revM06 predicts that Rb3CdH5 (I4/mcm) (+2.4% biaxial strain in the (001) plane, other dimensions held) has a calculated VBM–CBM gap of 5.66 eV. DSH predicts that Ga2AlPAs2 (I-4m2, no. 119) has a calculated VBM–CBM gap of 2.25 eV. DD-RSH-CAM gives pyrite-type SiN2 (uniaxial [110] strain of +1%) a calculated VBM–CBM gap of 7.45 eV. DFT (LDA) predicts that InAlAsBi (P-4m2) has a calculated VBM–CBM gap of 0.00 eV.